Calculations on orthorhombic PtSi2 (Pnnm) with LDA (remark: doubtful: it includes the strain energy of another functional's geometry) yield a formation enthalpy of -0.49 eV per atom.

With PET-OMat-S (machine-learned potential), we obtain for monoclinic Ag3Pd3CaSr2Ba3 (C2) a formation enthalpy of -0.43 eV per atom.

With optPBE-vdW, we obtain for Ni8Au3 (C2/m) (remark: doubtful: it includes the strain energy of another functional's geometry) a formation enthalpy of 0.11 eV per atom.

With LDA, we obtain for orthorhombic GaAuSc (Pnma) (remark: doubtful: it includes the strain energy of another functional's geometry) a formation enthalpy of -0.78 eV per atom.

With r2SCAN+SOC, we obtain for tetragonal AgMgRbTe2 (I-4m2) (remark: doubtful: it includes the strain energy of another functional's geometry) a formation enthalpy of -0.91 eV per atom.

Calculations on tetragonal PbSr4S5 (I4/mmm) with r2SCAN+rVV10 yield a formation enthalpy of -2.19 eV per atom.

With PET-OMat-S (machine-learned potential), we obtain for Ti2MoCoIr2Si3 (Amm2) a formation enthalpy of -0.77 eV per atom.

With MS1, we obtain for monoclinic AsP (P21/m) (remark: doubtful: it includes the strain energy of another functional's geometry) a formation enthalpy of 0.06 eV per atom.

Calculations on orthorhombic cesium tetrabromogallate (Pnma) with r2SCAN+D4 (remark: doubtful: it includes the strain energy of another functional's geometry) yield a formation enthalpy of -1.58 eV per atom.

Calculations on La2Ni2Zn (Immm) with MACE-MPA-0 (machine-learned potential) yield a formation enthalpy of -0.37 eV per atom.

Calculations on BaSr2Ag3O6 (C2/m) with LAK (remark: doubtful: it includes the strain energy of another functional's geometry) yield a formation enthalpy of -1.71 eV per atom.

Calculations on trigonal Cu9Ni2Li (P-3m1) with SevenNet-l3i5 (machine-learned potential) yield a formation enthalpy of -0.03 eV per atom.

With PET-OMat-S (machine-learned potential), we obtain for monoclinic ordered Rb1.5K0.5ZnSn (Pm) a formation enthalpy of -0.17 eV per atom.

With MACE-MPA-0 (machine-learned potential), we obtain for monoclinic ordered Ta0.625Nb0.375Co (Cm) a formation enthalpy of -0.19 eV per atom.

Calculations on tetragonal Ag4Pd5Mg (P4/mmm) with HSE06 (remark: doubtful: it includes the strain energy of another functional's geometry) yield a formation enthalpy of -0.29 eV per atom.

Calculations on orthorhombic W2MoO8 (Amm2) with LDA (remark: doubtful: it includes the strain energy of another functional's geometry) yield a formation enthalpy of -2.46 eV per atom.